First-principles data

* ordered W0.5Mo0.5S0.75Se1.25 (P3m1), point defect Cr_Mo (site 1 of 2), 1 in 6: LDA (remark: doubtful: it includes the strain energy of another functional's geometry) substitution energy E_sub 0.8 eV
* ordered CaHf0.5Zr0.5S3 (R3), point defect Se_S (site 2 of 2), 1 in 18: PBEsol (remark: doubtful: it includes the strain energy of another functional's geometry) substitution energy E_sub 0.4 eV
* ordered W0.5Mo0.5Se1.5Te0.5 (P3m1), point defect Ta_W, 1 in 4: PBE+D3(BJ) substitution energy E_sub -0.5 eV
* ordered GaP0.5As0.5 (R3m), point defect Si_As (site 1 of 2), 1 in 8: MACE-MPA-0 (machine-learned potential) substitution energy E_sub 1.0 eV
* CuRh2Se4 (I41/amd), point defect As_Se, 1 in 16: r2SCAN substitution energy E_sub 0.4 eV
* InTe (I4/mcm), point defect Br_Te, under +1% of biaxial strain in the (001) plane, 1 in 16: PET-OMAD-S (machine-learned potential) substitution energy E_sub -0.5 eV
* ordered WS1.75Se0.25 (P3m1), point defect I_S (site 1 of 7), 1 in 28: PBE (remark: doubtful: it includes the strain energy of another functional's geometry) substitution energy E_sub 2.6 eV
* ZB GaAs, point defect Hg_Ga, 1 in 16: LDA (remark: doubtful: it includes the strain energy of another functional's geometry) substitution energy E_sub 1.4 eV
* Hf2Sn2S3Se5 (Pm), Cl substituting for Se (site 2 of 5), 1 in 10: PBE+D3(BJ) (remark: doubtful) substitution energy E_sub -1.2 eV
* In2Ga3AlN6 (Cm), point defect Ge_In (site 2 of 2), 1 in 6: BLYP (remark: doubtful: it includes the strain energy of another functional's geometry) substitution energy E_sub 0.7 eV
* Ga2AlAs3 (Imm2), point defect Ge_As (next to 2 Al and 2 Ga), 1 in 15: revPBE+D3(BJ) (remark: doubtful: it includes the strain energy of another functional's geometry) substitution energy E_sub 1.5 eV
* ordered Ga0.6Al0.4As (Cm), point defect P_As (site 5 of 5), 1 in 15: MS2 (remark: doubtful: it includes the strain energy of another functional's geometry) substitution energy E_sub -0.2 eV
* In2Al2N3P (Pmm2), point defect Mg_Al (next to 2 N), 1 in 8: optB88-vdW (remark: doubtful: it includes the strain energy of another functional's geometry) substitution energy E_sub 0.4 eV
* ordered Ba0.5Ca0.5TiO3 (Amm2), point defect F_O (3-fold site), 1 in 18: SevenNet-l3i5 (machine-learned potential) substitution energy E_sub -0.5 eV
* MgIn2HfO6 (P-3m1), point defect Sb_Mg, 1 in 4: PET-OMat-S (machine-learned potential) substitution energy E_sub 2.7 eV
* Zr10Sn7 (P-31m), Pb substituting for Sn (6-fold site), 1 in 14: MACE-MPA-0 (machine-learned potential) substitution energy E_sub 1.0 eV
* TiO2 (P6222), point defect Al_Ti, 1 in 9: PET-OMat-S (machine-learned potential) substitution energy E_sub 2.4 eV
* diamond-cubic Ge, point defect P_Ge, 1 in 32: PBEsol substitution energy E_sub 0.6 eV
* ordered RuGe0.5Si0.5 (P4/mmm), point defect Ga_Ge, 1 in 8: PET-MAD-S 1.6 (machine-learned potential) substitution energy E_sub -0.7 eV
* CrB-type NiB, point defect Cu_Ni, 1 in 12: PBEsol substitution energy E_sub 1.4 eV
* Zr3ScN4 (Pm-3m), point defect O_N (next to 2 Sc and 4 Zr), 1 in 16: PBE substitution energy E_sub -1.7 eV
* CsCl-type FeAl, point defect Sn_Al, 1 in 16: PET-OMat-S (machine-learned potential) substitution energy E_sub 1.5 eV
* Ga2Al2As3Bi (Pm), S substituting for As (site 2 of 3), 1 in 12: PBEsol (remark: doubtful) substitution energy E_sub -0.3 eV
* ordered In0.75Ga0.25P (P1), point defect Zn_In (site 3 of 3), 1 in 12: LDA (remark: doubtful: it includes the strain energy of another functional's geometry) substitution energy E_sub 0.4 eV
* rocksalt AgCl, point defect Au_Ag, 1 in 16: AM05 (remark: doubtful: it includes the strain energy of another functional's geometry) substitution energy E_sub 1.0 eV
* TiSSe, point defect As_S in a sheet, 1 in 12: PBEsol substitution energy E_sub 2.1 eV
* ordered Zr0.5Ti0.5Si2 (Amm2), point defect Sb_Si (site 4 of 4), 1 in 20: MACE-MPA-0 (machine-learned potential) substitution energy E_sub 0.9 eV
* cuprite (Cu2O), point defect N_O, 1 in 8: PBEsol substitution energy E_sub 2.3 eV
* MgZn2HgSe4 (Pmm2), S substituting for Se (next to 2 Hg and 2 Zn), 1 in 16: PBE substitution energy E_sub 0.0 eV
* HfSiC2 (P3m1), point defect N_C (next to 1 Si), 1 in 16: PET-OMat-S (machine-learned potential) substitution energy E_sub -2.8 eV
* La2PbS4 (I-42d), point defect Au_Pb, 1 in 4: PBE substitution energy E_sub 2.7 eV
* HfC (I4/mmm), point defect O_C, under +0.5% of biaxial strain in the (001) plane, 1 in 16: PBEsol (remark: doubtful) substitution energy E_sub -4.4 eV